First-principles data

formula  symmetry  system  functional  remark  result
amorphous indium gallium zinc oxide with an atomic ratio of In:Ga:Zn = 1:3:2  -  O atom (bonded to 2 Ga and 2 Zn; 3.73 Å from the defect) at an O vacancy holding one H (charge -1; as H on metal; the missing O was bonded to 3 Ga; nearest metals Ga at 1.6 Å, Ga at 1.8 Å, Ga at 2.1 Å, Ga at 3.4 Å and Ga at 3.6 Å)  HSE06 on r2SCAN geometries  such values missed their lab check; a learned potential made the glass; metals trap two of the electrons, and in HSE06 such forms are almost never as stable as charge +1  nuclear quadrupole coupling constant C_Q of ¹⁷O -4.07 MHz
the gas-phase reaction Hf(NHtBu)(OMe)3 → Hf(NH2)(OMe)3 + Me2C=CH2  -  -  transition-state theory on ωB97M(2)//PBE0-D3(BJ)  not checked against measurements  log10 of the high-pressure-limit rate constant in s⁻¹ at 200 °C -19.1; log10 of the high-pressure-limit rate constant in s⁻¹ at 300 °C -13.4; log10 of the high-pressure-limit rate constant in s⁻¹ at 400 °C -9.4
zinc-blende SiGe  F-43m  interstitial H, an ordered alloy, net spin 1 μB at charge 0 and 0 μB at charge -1  hybrid DFT (HSE06)  one charge is never the lowest (negative U); from an extrapolated curve; such barriers missed their lab check, and real ones can be far lower  classical e⁻ capture barrier (CCD curve crossing, q_initial = 0) 1.56 eV; classical barrier to hole trapping by the defect in charge state -1, from configuration-coordinate curves 0.02 eV
BaPd  Cmcm  r2SCAN structure, axes a < c < b  HSE06 + Boltzmann transport with a constant mean free path  the same calculation in r2SCAN missed its lab check; this method found a gap on its coarse mesh, which may be false; the mean Hall coefficient's sign depends on the scattering that is assumed; so anisotropic that a polycrystal's value can lie far from the mean  low-field ordinary Hall constant at 295 K for a field applied along the a direction (positive if hole-like) 11.9 ×10⁻¹⁰ m³/C; ordinary low-field Hall coefficient RH for B ∥ b at 295 K (negative for electrons) 66.7 ×10⁻¹⁰ m³/C; low-field ordinary RH (295 K, H ∥ c) -124 ×10⁻¹⁰ m³/C; direction-averaged initial slope dρ_H/dB of the ordinary Hall resistivity at 295 K (negative if electron-like) -15.1 ×10⁻¹⁰ m³/C
polar orthorhombic (Pca21) ZrO2 with Sc on 6.25% of the cation sites and compensating vacancies on 1.56% of the O sites  -  (111) film at -1% biaxial strain, one quasi-random Zr30Sc2O63 cell, uniform polarization reversal with the polar and spacer layers swapping roles  DFT (LDA)  the same calculation in r2SCAN+rVV10 missed its lab check; real films switch at far lower fields  intrinsic coercive field from max. dE/dP along the path, forward switching 10.5 MV/cm; ideal coercive field from the steepest point of the switching energy profile, backward 8.3 MV/cm
CsCl-type IrLu  -  after r2SCAN structural relaxation  PBEsol + Boltzmann transport with a constant mean free path  not checked against measurements  orbital MR (B ⊥ I, Bλ = 100 T nm, three-axis average) 5.8 %; orbital MR (B ⊥ I, Bλ = 1000 T nm, three-axis average) 95 %; longitudinal orbital MR (three-axis average, field × mean free path = 100 T nm) 0.41 %; longitudinal orbital MR (three-axis average, field × mean free path = 1000 T nm) 2.5 %
a free-standing (110) film of 6 cation layers cut from tetragonal (P42/nmc) ZrO2  -  indexed on a 3.6 × 3.6 × 5.2 Å cell, 1×2 cell, bare, held to its symmetry  r2SCAN+rVV10  not checked against measurements; keeps its phase only while its symmetry is held  effective coordination number in cation layer 1 from the surface, averaged over both faces 5.3; effective coordination number in cation layer 2 from the surface, averaged over both faces 6.2; effective coordination number in cation layer 3 from the surface, averaged over both faces 6.8
3C-SiC  F-43m  P on Si's site next to a vacancy of C, in its lowest form at each charge  hybrid DFT (HSE06)  not checked against measurements  hydrostatic strain-induced shift in formation energy for charge state q = 0 at ΔV/V = -1.5% -56 meV; hydrostatic strain-induced shift in formation energy for charge state q = 0 at ΔV/V = +1.5% 43 meV; strain-induced change in formation energy of the defect in charge state 0, most favourable orientation, (001) biaxial strain of -2% -346 meV; strain-induced change in formation energy of the defect in charge state 0, most favourable orientation, (001) biaxial strain of +2% -58 meV; change in defect formation energy at -1% strain under uniaxial stress along [110] for charge state 0, most favorable orientation -204 meV; change in defect formation energy at +1% strain under uniaxial stress along [110] for charge state 0, most favorable orientation -71 meV
non-crystalline Si3N4 with 4.3 surface NH2 and 4.3 surface NH per square nanometer  -  MoCl5 adsorbed on a full inhibitor layer of acetylacetone (enol) (bound by Hacac + NH2* → C5H7O2* + NH3; 3.4 per nm²), less one molecule per cell,, simulation cell cross-section 1.16 nm²  transition-state theory on optB88-vdW//r2SCAN+rVV10  not checked against measurements; one patch of a glass that a learned potential made; the slab has a lower form; with estimated vibrations  Arrhenius activation energy of molecular desorption at 400 °C 1.55 eV; log10 of the molecular desorption rate constant in s⁻¹ at 250 °C 4.1; log10 of the molecular desorption rate constant in s⁻¹ at 400 °C 7.5; log10 of the molecular desorption rate constant in s⁻¹ at 550 °C 9.6
the gas-phase dissociation TeO(OH)2 → TeO(OH) + OH  -  -  CCSD(T)//ωB97X-D3(BJ)  not checked against measurements  bond dissociation energy (BDE) at 0 K 3.27 eV
PbMgLi2  Fm-3m  after r2SCAN structural relaxation  LAK + Boltzmann transport with a constant mean free path  not checked against measurements  orbital MR (B ⊥ I, Bλ = 100 T nm, three-axis average) 1.4 %; orbital MR (B ⊥ I, Bλ = 1000 T nm, three-axis average) 41 %; longitudinal orbital MR (three-axis average, field × mean free path = 100 T nm) 0.95 %; longitudinal orbital MR (three-axis average, field × mean free path = 1000 T nm) 14 %
Lu6Ni2Sn  Immm  r2SCAN structure, axes a < b < c  LAK  -  ⟨vF⟩ 2.06 ×10⁵ m/s
TaC  Fm-3m  shear displacement of 1/2[1-10] across the (110) slip plane, ε∥ = +2% (biaxial, in-plane, tension positive)  LDA on r2SCAN geometries  not checked against measurements  unstable stacking energy, atoms relaxed only perpendicular to the fault plane 1741 mJ/m²
SiH3OCH(CH2N(CH3)2)(CH3) adsorbate on the Cu(111) slab  -  -  rev-vdW-DF2  some starts fell apart, so it may be short-lived  maximum C-C bond length within the adsorbate 1.53 Å; longest intra-adsorbate C-N bond length 1.45 Å; intra-adsorbate C–O bond length 1.43 Å; intra-adsorbate O–Si bond length 1.66 Å; longest intra-adsorbate Si-H bond length 1.50 Å
wurtzite AlN with Gd on 33.3% of the cation sites  -  (0001) film at +1% biaxial strain, one quasi-random Al32Gd16N48 cell, single domain  r2SCAN+rVV10  -  piezoelectric tensor component e33 at fixed internal coordinates -0.54 C m⁻²; piezoelectric tensor component e33, internal-displacement contribution 2.53 C m⁻²; clamped-ion component C33 of the elastic tensor 349 GPa
P-doped amorphous SiO2 (PSG) with eight Si atoms for every P atom (simulation cell Si32P4O74)  -  reaction P=O + H2O → P(OH)-OH of one molecule with one P=O bond, at one 1.46 Å bond picked as typical, with the attacked P bonded to 4 O, and the double bond's O to 1 P  PBE0-D3(BJ) on r2SCAN+rVV10 geometries  the glass is a bond-switching model  calculated HOMO–LUMO gap at Γ of the initial molecule-free cell 7.32 eV; calculated Eg(Γ) of the cell in the reactant complex 7.25 eV; calculated supercell bandgap at the Γ point in the transition state 7.14 eV; calculated zone-centre energy gap of the cell at the product geometry 7.35 eV
an O vacancy near the interface of amorphous Al2O3 on amorphous SiO2  -  5.2 Å into the amorphous Al2O3 from interface 1, total charge +1, reaction: H in the O vacancy → the vacancy + H on a nearby anion  r2SCAN + transition-state theory with a kT/h prefactor  one path at one site in one model; the products have a lower arrangement; not checked against measurements  log10 of the reverse-reaction rate per second with zero-point vibrational energy correction, 125 °C 9.7; log10 of the reverse-reaction rate per second with zero-point vibrational energy correction, 400 °C 11.2
the reaction Co(CO)4(g) + 4 SiH3Cl(g) → CoSi2(s) + 2 SiCl2(g) + 4 CO(g) + 6 H2(g)  -  -  optB88-vdW//rev-vdW-DF2  this method missed its lab check, putting depositions too far uphill  ΔE_rxn (electronic) 3.48 eV; Gibbs free energy of reaction at 200 °C and 1 bar partial pressure of each gas -1.02 eV; Gibbs free energy of reaction at 300 °C and 1 bar partial pressure of each gas -1.85 eV; Gibbs free energy of reaction at 400 °C and 1 bar partial pressure of each gas -2.69 eV
HfCp(NMe2)3 adsorbed on Ru(0001), with a quarter layer of O in hcp hollows (2×2)  -  coverage 0.99 per nm², intact  r2SCAN+rVV10  -  min. d(N–Ru), adsorbate N to surface Ru 2.23 Å; min. d(Hf–O), adsorbate Hf to surface O 2.16 Å; min. d(H–Ru), adsorbate H to surface Ru 1.93 Å; largest Hf-N bond length change upon adsorption 0.320 Å; largest Hf-C bond length change upon adsorption 0.060 Å; largest C-H bond length change upon adsorption 0.060 Å
GaN (P63mc) with Si on 2.08% of the Ga sites (9.2×10²⁰ cm⁻³)  -  periodic array of neutral dopants, at the undoped r2SCAN lattice, no spin-orbit coupling  DFT (r2SCAN)  the same calculation in HSE06 missed its lab check  increase in the optical gap ΔEg,opt (undoped host, rigid bands, equal electron density) 1.330 eV; m*e,opt of the undoped host in the RBA at matched carrier density 0.420 m₀; rigid-band unscreened plasma energy of the pristine host at equal electron density 1.73 eV
electron-impact cracking of PbOCl gas to PbO⁺ + Cl + 2e⁻  -  -  CCSD(T)//ωB97X-D3(BJ)  not checked against measurements  0 K thermochemical threshold energy 10.99 eV
amorphous InGaZnO4 with a low mass density of 4.75 g cm⁻³  -  O atom (neighbours Ga at 1.83 Å (which has 4 O), Zn at 1.86 Å (3 O), Ga at 1.92 Å (3 O); 2.27 Å from the defect) at an O vacancy (charge 0; the missing O was bonded to 1 In, 1 Ga and 1 Zn; nearest metals Ga at 1.5 Å, In at 1.9 Å, Zn at 2.2 Å, Ga at 3.3 Å and Ga at 3.4 Å), 1 eV broadening applied, energy calibrant: measured ZnO peak  r2SCAN with half a core hole  such values missed their lab check; a learned potential made the glass  oxygen K-edge XAS onset (0.25 Mb cross-section threshold) 532.12 eV; O K-edge XAS intensity-weighted average energy (IWAE, 528–548 eV) 538.96 eV; O K-edge XAS peak position (1st of 2 peaks) 534.8 eV; energy position of oxygen K-edge XANES peak 2 of 2 538.4 eV
amorphous In-Ga mixed oxide with a molar In-to-Ga ratio of 3:1  -  mean spectrum of 8 random O atoms, pristine, quenched model 4, 1 eV broadening, energies calibrated against the measured ZnO peak  r2SCAN with half a core hole  not checked against measurements; a learned potential made the glass  O K-edge XAS peak cross-section (1st of 2 peaks) 0.92 Mb; X-ray absorption cross-section σ at the 2nd of 2 O K-edge peaks 0.89 Mb
bare W(110)  -  ordered monolayer of the phosphonic acid C12H27O3P (R-PO(OH)2 → RPO3H* + ½ H2, R = dodecyl), 4.72 molecules per nm², 1 per cell  optB88-vdW on rev-vdW-DF2 geometries  not checked against measurements; noisy by about 0.05 eV  substrate workfunction (WF) before SAM deposition 5.07 eV